Computed values

crystal  symmetry  system  theory  remark  result
AlN  -  substitutional Mn on the Al site, charge +2, spin 1, about C3v symmetry, nucleus: N with 1 Mn at 1.81 Å and 3 Al at 1.97 to 1.98 Å, 1.81 Å from the atom with the most spin  PBEsol on HSE06 geometries  -  isotropic ¹⁴N hyperfine coupling a -1.64 MHz; axial ¹⁴N hyperfine coupling b (A∥ = a + 2b) -1.60 MHz; quadrupole coupling eQVzz/h of ¹⁴N 1.48 MHz; net spin on the atom (in its Voronoi cell) 0.037 electrons
c-BN  -  H in an interstitial position paired with substitutional Mg on the B site, charge -1, spin 1/2, about C3v symmetry, nucleus: N with 4 B at 1.56 to 1.57 Å, 3.09 Å from the atom with the most spin  r²SCAN on HSE06 geometries  this charge is never the stable one; in a test radical the isotropic part was over 25% off the all-electron value  isotropic ¹⁴N hyperfine coupling a 5.58 MHz; axial ¹⁴N hyperfine coupling b (A∥ = a + 2b) 0.18 MHz
beta-Si3N4  P63/m  vanadium (V, which isn't a vacancy) on Si's site, charge -1, spin 1, about Cs symmetry, nucleus: N with 2 Si at 1.68 Å and 1 V at 1.88 Å, 1.88 Å from the atom with the most spin  DD-PBE0 on HSE06 geometries  -  isotropic ¹⁴N hyperfine coupling a -4.15 MHz; axial ¹⁴N hyperfine coupling b (A∥ = a + 2b) 0.24 MHz; quadrupole coupling eQVzz/h of ¹⁴N 1.30 MHz; net spin on the atom (in its Voronoi cell) 0.009 electrons
wurtzite GaN  P63mc  Si on Ga's site next to interstitial N, charge +1, spin 1/2, about Cs symmetry, nucleus: N with 1 N at 1.35 Å, 1 Si at 1.69 Å and 1 Ga at 1.94 Å, part of the defect, 1.35 Å from the atom with the most spin  HSE06 hybrid DFT  -  isotropic ¹⁴N hyperfine coupling a 5.09 MHz; axial ¹⁴N hyperfine coupling b (A∥ = a + 2b) 9.27 MHz; quadrupole coupling eQVzz/h of ¹⁴N -5.33 MHz; field-gradient asymmetry η 0.49; net spin on the atom (in its Voronoi cell) 0.154 electrons; net s spin on the atom (in its PAW sphere) 0.003 electrons
α-Al2O3  R-3c  N on O's site next to Zn on Al's site, charge +1, spin 1/2, about C1 symmetry, nucleus: N with 1 O at 1.42 Å, 2 Al at 1.94 to 2.03 Å and 1 Zn at 2.22 Å, part of the defect and with the most spin  HSE06 hybrid DFT  this charge is never the stable one  isotropic ¹⁴N hyperfine coupling a 29.7 MHz; axial ¹⁴N hyperfine coupling b (A∥ = a + 2b) 38.7 MHz; quadrupole coupling eQVzz/h of ¹⁴N -7.49 MHz; field-gradient asymmetry η 0.56; net spin on the atom (in its Voronoi cell) 0.717 electrons; net s spin on the atom (in its PAW sphere) 0.020 electrons
sinoite (Si2N2O)  -  substitutional Co on the Si site, charge -2, spin 3/2, about C1 symmetry, nucleus: N with 2 Si at 1.64 to 1.65 Å and 1 Co at 1.95 Å, 1.95 Å from the atom with the most spin  r²SCAN on HSE06 geometries  in a test radical the isotropic part was over 25% off the all-electron value  isotropic ¹⁴N hyperfine coupling a 4.71 MHz; axial ¹⁴N hyperfine coupling b (A∥ = a + 2b) 0.93 MHz
MgO  -  substitutional N on the O site paired with substitutional Li on the Mg site, charge +1, spin 1/2, about C1 symmetry, nucleus: N with 1 O at 1.44 Å, 1 Li at 1.90 Å and 3 Mg at 2.01 to 2.32 Å, part of the defect and with the most spin  HSE06 hybrid DFT  this charge is never the stable one  isotropic ¹⁴N hyperfine coupling a 23.9 MHz; axial ¹⁴N hyperfine coupling b (A∥ = a + 2b) 37.4 MHz; quadrupole coupling eQVzz/h of ¹⁴N -8.75 MHz; field-gradient asymmetry η 0.44; net spin on the atom (in its Voronoi cell) 0.720 electrons; net s spin on the atom (in its PAW sphere) 0.018 electrons